According to the filling of voids (a learned potential's choice of filling), ZnCoFe4O8 (R3m) (element: Li) has a Li atoms taken up per formula unit of 2. At the the filling of voids (r2SCAN) level, orthorhombic barium metatantalate (Pmma, orthorhombic) (element: Li) shows a Li atoms taken up per formula unit of 0.5.